Simulation summary

AM05 predicts that Ca2Ni3CuSnSi in P3m1 has an average DOS within approximately ±0.2 eV of the Fermi level of 0.535 states/eV per atom.
BEEF-vdW gives Al3BN2Sb2 in Pm (on the lattice of Ga3BN2Sb2) an average DOS within approximately ±0.2 eV of the Fermi level of 0.242 states/eV per atom.
LDA+SOC predicts that B11 AuTi in P4/nmm (-1% biaxial strain in the (001) plane) has an average DOS within approximately ±0.2 eV of the Fermi level of 0.527 states/eV per atom and an average Fermi velocity of 3.925 10⁵ m/s.
DFT-LDA gives Mn3Si in Fm-3m (+1% biaxial strain in the (001) plane, other dimensions held) an average DOS within approximately ±0.2 eV of the Fermi level of 1.214 states/eV per atom, an average Fermi velocity of 1.667 10⁵ m/s, a DOS spin polarization near EF of 56.04 % and a maximum spin magnetic moment on a single atom of 1.881 μ_B. Experimentally, unstrained Mn3Si (Heusler type, Fm-3m) has an ordered moment of 2 μB (for Mn, Mn I site, approximate).